{"compound": "KAuSe2", "space_group": "P4/mbm", "system": "-3% biaxial strain in the (100) plane", "method": "r2SCAN+D3(BJ)", "energy relative to the unstrained cell [meV/atom]": 11.32, "mean in-plane stress, positive in tension [GPa]": -2.309}
{"compound": "SrLi2GeS2Se2", "space_group": "C2", "system": "+2% biaxial strain in the (001) plane", "method": "r2SCAN", "energy relative to the unstrained cell [meV/atom]": 4.717, "mean in-plane stress, positive in tension [GPa]": 1.624}
{"compound": "CaIrO3-type MgGeO₃", "system": "(010) biaxial strain, ε = -1%", "method": "r2SCAN", "energy relative to the unstrained cell [meV/atom]": 2.876, "mean in-plane stress, positive in tension [GPa]": -5.162}
{"compound": "AlBNP", "space_group": "No. 26", "system": "(001) biaxial strain, ε = +3%", "method": "PET-OMat-S (machine-learned potential)", "energy relative to the unstrained cell [meV/atom]": 19.64, "mean in-plane stress, positive in tension [GPa]": 8.335}
{"compound": "D019 WCo3", "space_group": "P63/mmc", "system": "+1.5% biaxial strain in the (10-10) plane", "method": "CHGNet 0.3.0 (machine-learned potential)", "energy relative to the unstrained cell [meV/atom]": 4.913, "mean in-plane stress, positive in tension [GPa]": 4.489}
{"compound": "CaAgSeCl", "space_group": "No. 166", "system": "(0001) biaxial strain, ε = +1.5%", "method": "MACE-MPA-0+D3(BJ) (machine-learned potential)", "energy relative to the unstrained cell [meV/atom]": 2.134, "mean in-plane stress, positive in tension [GPa]": 0.917}
{"compound": "Zr₃Ti₃Ge₂As", "space_group": "No. 189", "system": "(0001) biaxial strain, ε = -1%", "method": "PET-MAD-S 1.6 (machine-learned potential)", "energy relative to the unstrained cell [meV/atom]": 2.242, "mean in-plane stress, positive in tension [GPa]": -2.021}
{"compound": "Mg₂PbSiSb₄", "space_group": "No. 82", "system": "(001) biaxial strain, ε = -1.6%", "method": "PET-MAD-S 1.6+D3(BJ) (machine-learned potential)", "energy relative to the unstrained cell [meV/atom]": 2.619, "mean in-plane stress, positive in tension [GPa]": -0.812}
{"compound": "4H hexagonal Ag", "system": "(0001) biaxial strain, ε = +1%", "method": "PET-OMAD-S (machine-learned potential)", "energy relative to the unstrained cell [meV/atom]": 1.662, "mean in-plane stress, positive in tension [GPa]": 1.527}
{"compound": "In₂Ga₂PAs₃", "space_group": "No. 160", "system": "(101̄0) biaxial strain, ε = +3%", "method": "LDA", "energy relative to the unstrained cell [meV/atom]": 16.86, "mean in-plane stress, positive in tension [GPa]": 3.619}
{"compound": "In₂Al₅As₄Bi₃", "space_group": "No. 160", "system": "+1.6% [11̄00] uniaxial strain, lateral dimensions fixed", "method": "PBEsol", "energy relative to the unstrained cell [meV/atom]": 2.014, "uniaxial stress, positive in tension [GPa]": 1.415}
{"compound": "NiSiO₃", "space_group": "No. 148", "system": "uniaxially strained by -0.75% along [0001]", "method": "rigid-ion Morse (force field)", "energy relative to the unstrained cell [meV/atom]": 0.566, "uniaxial stress, positive in tension [GPa]": -2.652}